First-principles data

Compound  Space group  Method  Result  experiment
gamma-lithium iron(III) oxide  I4₁/amd  DFT-PBE  magnetic moment 0.00 μ_B/atom  -
Ba₂ZnB₆O₁₂  P-1  DFT-r2SCAN  magnetic moment 0.00 μ_B/atom  -
Be₄Si₂O₇(OH)₂  Cmc2₁  r2SCAN+rVV10  magnetic moment 0.00 μ_B/atom  -
Cs₂HgAs₂  Pbcn  HSEsol  formation energy -0.40 eV per atom  -
MnAs  P63/mmc  r2SCAN+U  ρ 5.73 g/cm³; N(EF) 0.255 per eV per atom  density = 6.17 g/cm³ (powder, 293 K)
Nb₃Co₄B₇  Cmcm  DFT-r2SCAN  ρ 7.62 g/cm³; atomization energy per atom 6.39 eV per atom; N(EF) 0.37 per eV per atom  -
scheelite-type potassium periodate  -  DFT-HSE06  formation energy -0.62 eV per atom  formation enthalpy = -467.2 kJ/mol (298 K)
OsInGa2  Pmn21  DFT-r2SCAN  E_compound − E_competing phases 16 meV atom⁻¹  -